* Al4PAs3 (Pmm2): r2SCAN meta-GGA conduction-band effective mass 0.30 m0
* Si$_2$N$_2$O (Imm2): r2SCAN meta-GGA conduction-band effective mass 0.48 m0
* InAl$_2$As$_3$ (P3m1): r2SCAN meta-GGA V/N 24.6 Å3/atom
* Zr$_3$SiO$_8$ (Cmmm): rigid-ion Morse (force field) V/N 11.6 Å3/atom